## TaVMoFe (space group F-43m)
r²SCAN results
magnetisation: 0.14 T
spin polarisation at Fermi level: 14 %

## Y4MgCr3O12 (space group P-1)
r2SCAN+U results
magnetisation: 0.11 T

## intermetallic Y2FePt9 (space group P4/mmm)
r²SCAN results
magnetisation: 0.31 T
spin polarisation at Fermi level: -2 %

## intermetallic Nb2V5Mo5 (space group C2/m)
r²SCAN results
magnetisation: 0.068 T
spin polarisation at Fermi level: -15 %